DFT results

monoclinic InTeI [P21/c] by r2SCAN and r2SCAN+rVV10 => clamped-ion dielectric permittivity ε(∞) 6.27, ionic dielectric constant 4.09, refr. index 2.50, double refraction 0.414, optical reflectivity at photon energies below Eg 0.184, electronic polarizability 17.8 Å³ per formula unit
BaSr2CrO5 [I4/mcm] by HSE06 => clamped-ion dielectric permittivity ε(∞) 3.76, refr. index 1.94, double refraction 0.081, optical reflectivity at photon energies below Eg 0.102, electronic polarizability 15.9 Å³ per formula unit
CdS [P63mc] by HSE06 => clamped-ion dielectric permittivity ε(∞) 5.12, refr. index 2.26, double refraction 0.006, optical reflectivity at photon energies below Eg 0.150, electronic polarizability 6.92 Å³ per formula unit; vs experiment: CdS (greenockite, P63mc): refractive index = 2.506 (at 589 nm); CdS (hexagonal, P63mc): electronic permittivity = 5.3 (298 K), size of the birefringence = 0.023 (at 589 nm)
triclinic Rb7GdFe6O2(PO4)8 [P-1] by r2SCAN+U and HSE06 => clamped-ion dielectric permittivity ε(∞) 2.87, ionic dielectric constant 8.85, refr. index 1.69, double refraction 0.051, optical reflectivity at photon energies below Eg 0.066, electronic polarizability 75.8 Å³ per formula unit
hexagonal KCa(CO3)F [P-6m2] by HSE06 => clamped-ion dielectric permittivity ε(∞) 2.27, refr. index 1.51, double refraction 0.111, optical reflectivity at photon energies below Eg 0.041, electronic polarizability 7.06 Å³ per formula unit
Sr3HfV2O9 [C2] by HSE06 => clamped-ion dielectric permittivity ε(∞) 4.90, refr. index 2.21, double refraction 0.043, optical reflectivity at photon energies below Eg 0.143, electronic polarizability 24.9 Å³ per formula unit
GaZrMoO6 [P42nm] by HSE06 => clamped-ion dielectric permittivity ε(∞) 5.19, refr. index 2.28, double refraction 0.108, optical reflectivity at photon energies below Eg 0.152, electronic polarizability 14.2 Å³ per formula unit
LuCuW2O8 [P2/c] by r2SCAN => clamped-ion dielectric permittivity ε(∞) 6.41, ionic dielectric constant 11.4, refr. index 2.53, double refraction 0.402, optical reflectivity at photon energies below Eg 0.188, electronic polarizability 22.0 Å³ per formula unit
triclinic Cu2MnO5 [P-1] by r2SCAN+U and HSE06 => clamped-ion dielectric permittivity ε(∞) 8.84, ionic dielectric constant 3.94, refr. index 2.97, double refraction 0.914, optical reflectivity at photon energies below Eg 0.247, electronic polarizability 17.0 Å³ per formula unit
BaLaMnNbO6 [P1] by HSE06 => clamped-ion dielectric permittivity ε(∞) 4.57, refr. index 2.14, double refraction 0.032, optical reflectivity at photon energies below Eg 0.132, electronic polarizability 17.8 Å³ per formula unit
triclinic Ba2As2TeO9 [P-1] by HSE06 => clamped-ion dielectric permittivity ε(∞) 3.14, refr. index 1.77, double refraction 0.122, optical reflectivity at photon energies below Eg 0.078, electronic polarizability 23.1 Å³ per formula unit
6R-PbI2 [R-3m] by r2SCAN and r2SCAN+rVV10 => clamped-ion dielectric permittivity ε(∞) 5.50, ionic dielectric constant 10.3, refr. index 2.35, double refraction 0.310, optical reflectivity at photon energies below Eg 0.162, electronic polarizability 18.3 Å³ per formula unit; vs experiment: PbI2 (P-3m1): electronic permittivity = 6.1 (in the basal plane, infrared reflectivity), refractive index = 2.7
monoclinic CaSeO3 [P21/c] by r2SCAN => clamped-ion dielectric permittivity ε(∞) 3.28, ionic dielectric constant 5.47, refr. index 1.81, double refraction 0.130, optical reflectivity at photon energies below Eg 0.083, electronic polarizability 7.30 Å³ per formula unit
monoclinic SrVSiO5 [C2/c] by HSE06 => clamped-ion dielectric permittivity ε(∞) 4.17, refr. index 2.04, double refraction 0.350, optical reflectivity at photon energies below Eg 0.117, electronic polarizability 11.7 Å³ per formula unit
orthorhombic CaMgSnO4 [Imma] by HSE06 => clamped-ion dielectric permittivity ε(∞) 3.20, refr. index 1.79, double refraction 0.100, optical reflectivity at photon energies below Eg 0.080, electronic polarizability 9.25 Å³ per formula unit
ZnGaON [Pmc21] by HSE06 => clamped-ion dielectric permittivity ε(∞) 4.51, refr. index 2.12, double refraction 0.038, optical reflectivity at photon energies below Eg 0.129, electronic polarizability 6.02 Å³ per formula unit
orthorhombic RbDy2CuSe4 [Cmcm] by r2SCAN and r2SCAN+rVV10 => clamped-ion dielectric permittivity ε(∞) 6.55, ionic dielectric constant 7.69, refr. index 2.56, double refraction 0.211, optical reflectivity at photon energies below Eg 0.192, electronic polarizability 31.9 Å³ per formula unit
orthorhombic Mn2(HPO3)F2 [Pnma] by r2SCAN+U and HSE06 => clamped-ion dielectric permittivity ε(∞) 2.63, ionic dielectric constant 4.37, refr. index 1.62, double refraction 0.039, optical reflectivity at photon energies below Eg 0.056, electronic polarizability 9.01 Å³ per formula unit
BiCrO4F [C2/m] by HSE06 => clamped-ion dielectric permittivity ε(∞) 4.04, refr. index 2.01, double refraction 0.098, optical reflectivity at photon energies below Eg 0.113, electronic polarizability 13.5 Å³ per formula unit
YBiSe3 [P21/m] by r2SCAN and r2SCAN+rVV10 => clamped-ion dielectric permittivity ε(∞) 8.72, ionic dielectric constant 18.8, refr. index 2.95, double refraction 0.561, optical reflectivity at photon energies below Eg 0.244, electronic polarizability 25.7 Å³ per formula unit
trigonal Sr3MgSi2O8 [P-3m1] by r2SCAN (remark: has imaginary modes) => clamped-ion dielectric permittivity ε(∞) 3.07, refr. index 1.75, double refraction 0.043, optical reflectivity at photon energies below Eg 0.075, electronic polarizability 17.4 Å³ per formula unit, highest polar LO phonon frequency 1117 cm-1
rhombohedral SnTaV3O12 [R3c] by r2SCAN => clamped-ion dielectric permittivity ε(∞) 3.74, ionic dielectric constant 11.7, refr. index 1.93, double refraction 0.055, optical reflectivity at photon energies below Eg 0.101, electronic polarizability 32.8 Å³ per formula unit
Ca3MgTe4 [Cmmm] by r2SCAN and r2SCAN+rVV10 => clamped-ion dielectric permittivity ε(∞) 6.29, ionic dielectric constant 8.00, refr. index 2.51, double refraction 0.006, optical reflectivity at photon energies below Eg 0.185, electronic polarizability 37.2 Å³ per formula unit
rhombohedral CaGa2O(BO3)2 [R32] by HSE06 => clamped-ion dielectric permittivity ε(∞) 2.49, refr. index 1.58, double refraction 0.044, optical reflectivity at photon energies below Eg 0.050, electronic polarizability 13.1 Å³ per formula unit
monoclinic Sr2V3O8 [C2/m] by HSE06 => clamped-ion dielectric permittivity ε(∞) 4.24, refr. index 2.06, double refraction 0.366, optical reflectivity at photon energies below Eg 0.120, electronic polarizability 21.1 Å³ per formula unit
double perovskite Ca3OsO6 by HSE06 => clamped-ion dielectric permittivity ε(∞) 4.76, refr. index 2.18, double refraction 0.165, optical reflectivity at photon energies below Eg 0.138, electronic polarizability 16.9 Å³ per formula unit
monoclinic Rb2KCoF6 [C2/m] by HSE06 => clamped-ion dielectric permittivity ε(∞) 2.14, refr. index 1.46, double refraction 0.009, optical reflectivity at photon energies below Eg 0.035, electronic polarizability 11.3 Å³ per formula unit
Li4As2O7 [P-1] by r2SCAN => clamped-ion dielectric permittivity ε(∞) 2.62, ionic dielectric constant 2.87, refr. index 1.62, double refraction 0.061, optical reflectivity at photon energies below Eg 0.056, electronic polarizability 12.6 Å³ per formula unit
orthorhombic CsPd2F5 [Imma] by HSE06 => clamped-ion dielectric permittivity ε(∞) 2.88, refr. index 1.70, double refraction 0.095, optical reflectivity at photon energies below Eg 0.067, electronic polarizability 12.6 Å³ per formula unit
KVO2(SO4) [P212121] by HSE06 => clamped-ion dielectric permittivity ε(∞) 2.98, refr. index 1.73, double refraction 0.112, optical reflectivity at photon energies below Eg 0.071, electronic polarizability 11.9 Å³ per formula unit
orthorhombic Rb3AuSn4 [Pmmn] by r2SCAN => clamped-ion dielectric permittivity ε(∞) 9.79, ionic dielectric constant 3.56, refr. index 3.13, double refraction 1.494, optical reflectivity at photon energies below Eg 0.266, electronic polarizability 56.6 Å³ per formula unit
Cs4SrSn3Se9 [R3] by HSE06 => clamped-ion dielectric permittivity ε(∞) 4.77, refr. index 2.18, double refraction 0.005, optical reflectivity at photon energies below Eg 0.138, electronic polarizability 78.9 Å³ per formula unit